Simulation summary

With r2SCAN, we obtain for AlGaB2N4 in Amm2, No. 38 a hole mass (harmonic mean over directions) of 0.618 m_e.
With optB88-vdW, we obtain for Hf2S3Se in P3m1, No. 156 an energy of formation of -1.77 eV/atom.